Computed values

formula  space group  system  method  remark  result
Sn<sub>5</sub>Te<sub>7</sub>  P-3m1, No. 164  -  HSE06  -  D(E) averaged from about 0.4 eV below to about 0.4 eV above E<sub>F</sub> 0.434 states/eV per atom
Ba<sub>2</sub>AuSi  R3m, No. 160  -  PET-MAD-S 1.6 (machine-learned potential)  -  arithmetic mean of the Voigt and Reuss shear moduli 10.79 GPa; Young's modulus E in the Hill approximation 26.86 GPa; C<sub>11</sub> 51.01 GPa; C<sub>12</sub> 6.45 GPa; C<sub>13</sub> 3.71 GPa; C<sub>33</sub> 32.44 GPa
Ga<sub>5</sub>Al<sub>3</sub>N<sub>6</sub>P<sub>2</sub>  Cm, No. 8  tin at the phosphorus position (next to 3 Al and 1 Ga), 1 in 4  HSE06  doubtful: it includes the strain energy of another functional's geometry  energy of substitution 4.76 eV
Pt<sub>7</sub>Ga<sub>2</sub>Sn  I4/mmm, No. 139  -  r2SCAN  -  D(E) averaged from about 0.2 eV below to about 0.2 eV above E<sub>F</sub> 0.310 states/eV per atom